formula, system, functional, remark, charge-state transition level (0/+2) under the CBM [eV], "depth of the ε(+2/0) transition level below the CBM, after any downhill hop at each charge [eV]"
V_O–2H complex in low-density a-InGaZnO4 (4.75 g/cm³), mean over sites, HSE06 (relaxed in HSE06), a learned potential made the glass; not checked against measurements; the RPA puts such levels lower in energy, -0.14, -0.09